Computed values

1. α-MnTe (P63/mmc), -3% biaxial strain in the (0001) plane, other dimensions held: SCAN highest spin moment of any atom 4.080 μB [experiment: unstrained MnTe (NiAs type, P63/mmc): ordered moment = 5 μB (for Mn)]
2. MnCr2O4 (Fd-3m): PBE highest spin moment of any atom 3.807 μB
3. CrCl₃, nanosheet, with the lattice vectors of CrBr₃: RPBE highest spin moment of any atom 3.125 μB
4. TiEuO₃ (Pm-3m), under an applied pressure of 6 GPa: PBEsol highest spin moment of any atom 6.487 μB
5. Nb₃MoS₄Se₄ (P3m1): r2SCAN highest spin moment of any atom 0.001 μB
6. PbCaFeNbO6 (F-43m): PBE highest spin moment of any atom 3.966 μB, electronic density of states near the Fermi level (within about 0.2 eV) 0.138 states/eV per atom, spin polarisation of the electronic states near the Fermi level 4.98 %
7. MnKCsF₆ (F-43m), with the lattice vectors of CsRbMnF₆: PBEsol highest spin moment of any atom 2.701 μB
8. CdCl2-type NiCl₂, biaxially strained by -4.5% in the (0001) plane, cell otherwise fixed: LDA highest spin moment of any atom 1.350 μB, energy difference ΔE with respect to the unstrained lattice 38.39 meV atom⁻¹, average in-plane stress (tensile positive) -8.461 GPa [experiment: unstrained NiCl2 (CdCl2 type, R-3m): ordered moment = 2.11 μB (for Ni)]
9. MnZnTe₂ (Cm): PBEsol highest spin moment of any atom 3.946 μB
10. O3-CrNaO₂: PBEsol (remark: not the ground state) highest spin moment of any atom 2.827 μB
11. VWF₆Cl₂ (Fm-3m): LAK highest spin moment of any atom 2.657 μB
12. NiVOF5 (P32): r2SCAN highest spin moment of any atom 1.760 μB
13. GaCo₂O₃F (Pnma): r2SCAN highest spin moment of any atom 2.710 μB
14. FeCsTe₂ (C2/c): MS2 highest spin moment of any atom 3.182 μB
15. InCo₄BaO₇ (Cmc2₁): PBE+U highest spin moment of any atom 2.910 μB
16. Fe6PbCSn3 (P63/mmc): PBE highest spin moment of any atom 1.940 μB